* YSc8 in No. 139: HSE (remark: doubtful: it includes the strain energy of another functional's geometry) enthalpy of formation 0.09 eV per atom
* Ti4Ru in No. 166: PET-OMat-S (machine-learned potential) volume per atom 16.1 Å3/atom
* InGaSe2 in No. 51, isolated sheet, 2 layers: rVV10 effective mass of electrons 0.14 m₀
* Ti2WNb2C5 in No. 160, neutral C monovacancy (next to 6 Nb), 40-atom cell, from the pure elements: MACE-MPA-0 (machine-learned potential) formation energy 0.10 eV
* Ti3Zn2Ga in No. 12, Si incorporated on the Ga sublattice, 1 in 6: r²SCAN substitutional energy -0.28 eV
* Mg4Au5Cu in No. 123, Li incorporated on the Mg sublattice (8-fold site), 1 in 16: PET-OMAD-S (machine-learned potential) substitutional energy 0.20 eV
* Ir6Zn5Ge in Cmmm, neutral Ge-on-Zn antisite (site 3 of 3), 36-atom cell: HSE DOS near EF (about ±0.4 eV) 0.208 states/eV per atom
* PbSO3 in P21/m, (010) surface, 8.0 Å film: revTPSS VBM depth below vacuum 5.97 eV